Simulation summary

r2SCAN+rVV10 gives lithium fluoroborate (LiBF4) in Cmcm a ρ of 2.68 g/cm³, an E_compound − E_competing phases of -82 meV/atom and an E_coh of 5.08 eV/atom. When LiBF4 (orthorhombic) is measured, the density is 1.967 g/cm³.

r2SCAN+D4 predicts that GeNb9O9Cl20F in P1 has a ρ of 3.50 g/cm³ and an E_compound − E_competing phases of 22 meV/atom.

r²SCAN gives Sc5Si2S3 in C2/m a ρ of 3.31 g/cm³, an E_compound − E_competing phases of 23 meV/atom, an E_coh of 5.44 eV/atom and a total DOS at the Fermi energy of 0.22 per eV per atom.

r2SCAN+rVV10 predicts that Rb4Li6Mg5H7F13 in Pmmm has a ρ of 3.19 g/cm³, an E_compound − E_competing phases of 37 meV/atom and an E_coh of 3.80 eV/atom.

r2SCAN+rVV10 gives CdB4N4 in P-6m2 a ρ of 3.57 g/cm³, an E_compound − E_competing phases of 39 meV/atom, an E_coh of 6.29 eV/atom and a total DOS at the Fermi energy of 0.04 per eV per atom.

r²SCAN gives Sc6SeS5 in P-3m1 a ρ of 3.89 g/cm³, an E_compound − E_competing phases of 27 meV/atom, an E_coh of 5.52 eV/atom and a total DOS at the Fermi energy of 0.47 per eV per atom.

r²SCAN gives Si2B3O6N in R32 a ρ of 2.46 g/cm³, an E_compound − E_competing phases of 171 meV/atom and an E_coh of 6.43 eV/atom.

GGA-PBEsol predicts that CaPdSi3 in I4mm has a ρ of 4.43 g/cm³, an E_compound − E_competing phases of -10 meV/atom and a total DOS at the Fermi energy of 0.31 per eV per atom.

r2SCAN+rVV10 gives germanium ditelluride (GeTe2) in Ibam a ρ of 5.25 g/cm³, an E_compound − E_competing phases of 61 meV/atom, an E_coh of 3.01 eV/atom and a total DOS at the Fermi energy of 0.13 per eV per atom.

r2SCAN+rVV10 gives Cs4Pd in I4/mmm a ρ of 2.60 g/cm³, an E_compound − E_competing phases of 111 meV/atom, an E_coh of 1.41 eV/atom and a total DOS at the Fermi energy of 0.79 per eV per atom.

r²SCAN predicts that α-mercury(I) molybdate has a ρ of 8.10 g/cm³, an E_compound − E_competing phases of -27 meV/atom and an E_coh of 3.94 eV/atom.

r²SCAN gives Zr5Mo in C2/m a ρ of 7.04 g/cm³, an E_compound − E_competing phases of 60 meV/atom, an E_coh of 5.65 eV/atom and a total DOS at the Fermi energy of 1.06 per eV per atom.

r²SCAN gives ScAl3 in I4/mmm a ρ of 3.02 g/cm³, an E_compound − E_competing phases of 53 meV/atom, an E_coh of 4.13 eV/atom and a total DOS at the Fermi energy of 0.42 per eV per atom. Measurements on ScAl3 (Pm-3m) find a density of 3.032 g/cm³ (X-ray density).

r²SCAN gives CsY4BiTe4 in R3m a ρ of 5.95 g/cm³, an E_compound − E_competing phases of 15 meV/atom, an E_coh of 4.36 eV/atom and a total DOS at the Fermi energy of 0.36 per eV per atom.

r²SCAN predicts that Cs3MgTiBr9 in P6322 has a ρ of 4.10 g/cm³, an E_compound − E_competing phases of 14 meV/atom and an E_coh of 3.25 eV/atom.

r2SCAN+rVV10 gives As2TeO8 in P21/c a ρ of 5.64 g/cm³, an E_compound − E_competing phases of 36 meV/atom and an E_coh of 3.99 eV/atom.

r2SCAN+rVV10 predicts that CdBi6 in R-3 has a ρ of 10.06 g/cm³, an E_compound − E_competing phases of 71 meV/atom, an E_coh of 2.30 eV/atom and a total DOS at the Fermi energy of 0.49 per eV per atom.

optB86b-vdW predicts that Ba13O12 in I4/m has a ρ of 5.98 g/cm³, an E_compound − E_competing phases of 19 meV/atom and a total DOS at the Fermi energy of 0.17 per eV per atom.

r²SCAN predicts that Sc7Ti4N12 in P-1 has a ρ of 4.40 g/cm³, an E_compound − E_competing phases of 23 meV/atom, an E_coh of 6.54 eV/atom and a total DOS at the Fermi energy of 0.13 per eV per atom.

r2SCAN+U predicts that potassium monoferrite (KFeO2) in Pna2_1 has a ρ of 3.28 g/cm³ and an E_compound − E_competing phases of 6 meV/atom.

r²SCAN predicts that Cs2Se2S in Pmc21 has a ρ of 4.04 g/cm³, an E_compound − E_competing phases of 0 meV/atom and an E_coh of 2.87 eV/atom.

r2SCAN+rVV10 gives TiNb3Te3I5 in R3m a ρ of 6.34 g/cm³ and an E_coh of 4.00 eV/atom.

r²SCAN gives Pb4Sn2TaAsO13 in Pc a ρ of 8.82 g/cm³, an E_compound − E_competing phases of 36 meV/atom and an E_coh of 4.93 eV/atom.

r²SCAN gives N-melilite (Y2Si3O3N4) a ρ of 4.30 g/cm³, an E_compound − E_competing phases of 26 meV/atom and an E_coh of 6.50 eV/atom.

r²SCAN predicts that NaNb2CO2 in P63/mmc has a ρ of 6.10 g/cm³, an E_compound − E_competing phases of 52 meV/atom, an E_coh of 6.35 eV/atom and a total DOS at the Fermi energy of 0.18 per eV per atom.

r²SCAN predicts that YNbB4 in P6/mmm has a ρ of 5.94 g/cm³, an E_compound − E_competing phases of 49 meV/atom, an E_coh of 6.63 eV/atom and a total DOS at the Fermi energy of 0.15 per eV per atom.

r²SCAN predicts that BaIr2P2 in I4/mmm has a ρ of 9.69 g/cm³, an E_compound − E_competing phases of 28 meV/atom, an E_coh of 5.59 eV/atom and a total DOS at the Fermi energy of 0.49 per eV per atom.

r²SCAN predicts that Mg2Cu3Zn in P6_3/mmc has a ρ of 5.87 g/cm³, an E_compound − E_competing phases of -3 meV/atom, an E_coh of 2.94 eV/atom and a total DOS at the Fermi energy of 0.34 per eV per atom.

r2SCAN+rVV10 predicts that HgZn2Al2 in Immm has a ρ of 7.70 g/cm³, an E_compound − E_competing phases of 104 meV/atom, an E_coh of 2.22 eV/atom and a total DOS at the Fermi energy of 0.30 per eV per atom.

r²SCAN predicts that K3BaNb4O12 in Im-3m has a ρ of 5.21 g/cm³, an E_compound − E_competing phases of 0 meV/atom, an E_coh of 6.10 eV/atom and a total DOS at the Fermi energy of 0.15 per eV per atom.

r2SCAN+U gives Cs4FeRuO6 in Amm2 a ρ of 5.44 g/cm³, an E_compound − E_competing phases of 66 meV/atom and a total DOS at the Fermi energy of 0.31 per eV per atom.

r²SCAN predicts that DySc2Ru2Ir in P4/mmm has a ρ of 10.37 g/cm³, an E_compound − E_competing phases of 40 meV/atom and a total DOS at the Fermi energy of 0.44 per eV per atom.